Simulation summary

* Ni3PtPdCo3 (Fmmm): EAM (force field) polycrystalline shear wave velocity 2.302 km s⁻¹, Debye temperature (elastic) 338.0 K
* Ru8SiGe7 (R3): MACE-MPA-0 (machine-learned potential) polycrystalline shear wave velocity 3.045 km s⁻¹, Debye temperature (elastic) 414.6 K
* Zr2SeS (Pc): SevenNet-0+D3(BJ) (machine-learned potential) polycrystalline shear wave velocity 2.734 km s⁻¹, Debye temperature (elastic) 345.0 K
* AgAlMo8Nb4Ti2 (C2/m): DFT (PBEsol) polycrystalline shear wave velocity 2.675 km s⁻¹, Debye temperature (elastic) 356.9 K
* V6Cu3Ag (Amm2): PET-OMat-S (machine-learned potential) polycrystalline shear wave velocity 2.597 km s⁻¹, Debye temperature (elastic) 365.7 K
* Al3PdCa2SrGe2 (Amm2): r2SCAN meta-GGA polycrystalline shear wave velocity 3.280 km s⁻¹, Debye temperature (elastic) 389.6 K
* Al3Ti2Zr3 (C2): EAM (force field) polycrystalline shear wave velocity 1.867 km s⁻¹, Debye temperature (elastic) 232.3 K
* Al4SeS3Te2 (Cm): DFT (PBEsol) polycrystalline shear wave velocity 2.344 km s⁻¹, Debye temperature (elastic) 261.8 K
* Sn2Cu2AsP2Sb (C2): PET-OMat-S (machine-learned potential) polycrystalline shear wave velocity 1.745 km s⁻¹, Debye temperature (elastic) 202.6 K
* VTi3B4 (Cm): MACE-MPA-0 (machine-learned potential) polycrystalline shear wave velocity 6.059 km s⁻¹, Debye temperature (elastic) 918.0 K
* Lu2AlGaC2 (Pm): DFT (PBEsol) polycrystalline shear wave velocity 3.221 km s⁻¹, Debye temperature (elastic) 430.8 K
* Al6P5As (C2): GFN1-xTB (tight binding) polycrystalline shear wave velocity 3.803 km s⁻¹, Debye temperature (elastic) 453.9 K